An O atom (in a molecule with no bond to the surface; bonded to C; accepting an H bond from O) of intact adsorbed butanal on α-cristobalite SiO₂(101) surface with 2.4 OSi(CH3)3 and 2.4 OH groups per nm² (coverage 0.61 × 10¹⁴ cm⁻²) was studied in r2SCAN ΔSCF on r2SCAN+rVV10 geometries (remark: its lab check passed, but had no case like this; one of several forms of this termination; at best metastable, as a reacted form is lower), where its initial-state part of the O 1s shift (relative to the substrate's own line) equals 0.44 eV.
Within r2SCAN on HSE06 geometries, the (Y_Hf–Va_O) defect complex in ferroelectric orthorhombic hafnia (charge 0, spin 1/2, on the O site with 3 Hf at a mean 2.10 Å, about C1 symmetry, nucleus: O with 3 Hf at 2.02 to 2.21 Å, 4.02 Å from the atom with the most spin) (remark: the electron may be partly the host's own; in a test radical the isotropic part was over 25% off the all-electron value) is found to have an isotropic ¹⁷O hyperfine coupling a of -10.0 MHz and an axial ¹⁷O hyperfine coupling b (A∥ = a + 2b) of -2.49 MHz.